Simulation summary

DFT-PBEsol gives hcp Ru (space group P6_3/mmc) (+0.75% [11-20] uniaxial strain) a N(E) within ~0.2 eV of EF of 0.794 states/eV per atom, a Fermi-surface average of vF of 6.561 10⁵ m/s, an E(ε) − E(0) of 1.173 meV/atom and an applied uniaxial stress (σ > 0 for tension) of 3.972 GPa. DFT-r2SCAN gives Ta4VFe5 (space group P4/mmm) (remark: doubtful) a N(E) within ~0.2 eV of EF of 0.676 states/eV per atom, a spin polarization near the Fermi level of 47.76 % and a maximum site-projected spin moment of 2.119 μB. r2SCAN+rVV10 predicts that Mo (space group Im-3m) (uniaxial strain ∥ [001]: +2.4%, transverse dimensions constant) has a N(E) within ~0.2 eV of EF of 0.575 states/eV per atom, a Fermi-surface average of vF of 8.194 10⁵ m/s and an applied uniaxial stress (σ > 0 for tension) of 11.22 GPa. DFT (LDA) predicts that Sc3Al (space group Pm-3m) (keeping the Sc3Sn lattice) has a N(E) within ~0.2 eV of EF of 1.395 states/eV per atom, a Fermi-surface average of vF of 2.306 10⁵ m/s, a Hill-averaged shear modulus GH of 41.24 GPa, an aggregate Young's modulus Y (VRH) of 100.4 GPa, an elastic stiffness c11 of 101.8 GPa and an elastic stiffness c12 of 37.63 GPa. DFT-r2SCAN gives Hf5Au3 (space group P4/mmm) (+4.5% shear strain between [110] and [001]) a N(E) within ~0.2 eV of EF of 0.621 states/eV per atom, an E(ε) − E(0) of 8.569 meV/atom and a shear stress of 3.197 GPa. DFT-HSE06 predicts that La2DyAg (space group I4/mmm) has a N(E) within ~0.2 eV of EF of 0.915 states/eV per atom, a spin polarization near the Fermi level of 3.98 % and a maximum site-projected spin moment of 5.175 μB. DFT (LDA) gives Pt5IrGe3 (space group Amm2) a N(E) within ~0.2 eV of EF of 0.460 states/eV per atom. DFT-PBEsol gives IrCo4 (space group C2/m) a N(E) within ~0.2 eV of EF of 1.490 states/eV per atom, a spin polarization near the Fermi level of -21.09 % and a maximum site-projected spin moment of 1.506 μB. DFT-PBEsol gives Ti2InN (space group P6_3/mmc) (biaxially strained by +3% in the (0001) plane) a N(E) within ~0.2 eV of EF of 0.550 states/eV per atom, an E(ε) − E(0) of 14.41 meV/atom and a half-trace of the in-plane stress tensor (compression negative) of 6.250 GPa. DFT-PBEsol predicts that ScB2 (space group Cmcm) has a N(E) within ~0.2 eV of EF of 0.501 states/eV per atom. DFT-HSE06 gives KCu4S3 (space group P4/mmm) (-2% biaxial strain in the (001) plane) a N(E) within ~0.2 eV of EF of 0.316 states/eV per atom, an E(ε) − E(0) of 3.765 meV/atom and a half-trace of the in-plane stress tensor (compression negative) of -1.683 GPa. vdW-DF-C09 gives WSbBi (space group I4/mmm) a N(E) within ~0.2 eV of EF of 0.457 states/eV per atom. DFT-HSE06 gives Hf3Rh2PdAl3 (space group P-62m) a N(E) within ~0.2 eV of EF of 0.327 states/eV per atom. r2SCAN+D3(BJ) predicts that AgTi4 (space group R-3m) (on the lattice of AgAl4) has a N(E) within ~0.2 eV of EF of 1.147 states/eV per atom. MS0 predicts that Fr2CuCl5 (space group P4/mmm) has a N(E) within ~0.2 eV of EF of 0.334 states/eV per atom and a spin polarization near the Fermi level of 66.05 %. PBEsol+SOC gives SmCo3B2 (space group P6/mmm) a N(E) within ~0.2 eV of EF of 1.801 states/eV per atom, a maximum site-projected spin moment of 5.213 μB and a max. abs. orbital moment on a single atom of 2.153 μB. r2SCAN+SOC predicts that Hf3Rh (space group Cmcm) has a N(E) within ~0.2 eV of EF of 0.889 states/eV per atom. optB86b-vdW gives NiAs-type TiTe a N(E) within ~0.2 eV of EF of 0.712 states/eV per atom and a Fermi-surface average of vF of 2.048 10⁵ m/s. DFT-HSE06 gives Ba2PtNiS6 (space group Fm-3m) a N(E) within ~0.2 eV of EF of 0.664 states/eV per atom. DFT-r2SCAN gives In2Se (space group C2/m) (+1.2% biaxial strain in the (100) plane) a N(E) within ~0.2 eV of EF of 0.134 states/eV per atom. DFT-r2SCAN predicts that BaRu2Ge2 (space group Fddd) (biaxially strained by +3% in the (010) plane) has a N(E) within ~0.2 eV of EF of 0.269 states/eV per atom, an E(ε) − E(0) of 19.71 meV/atom and a half-trace of the in-plane stress tensor (compression negative) of 4.720 GPa. DFT-PBEsol gives Mn (space group P6_3/mmc) (under 15 GPa pressure) a N(E) within ~0.2 eV of EF of 1.248 states/eV per atom. MS0 predicts that TaCo2 (space group Fd-3m) (biaxially strained by +1.5% in the (001) plane) has a N(E) within ~0.2 eV of EF of 0.791 states/eV per atom, a spin polarization near the Fermi level of 42.39 % and a maximum site-projected spin moment of 1.285 μB. OFR2 gives BaNbP2 (space group R-3m) a N(E) within ~0.2 eV of EF of 0.642 states/eV per atom and a Fermi-surface average of vF of 3.530 10⁵ m/s.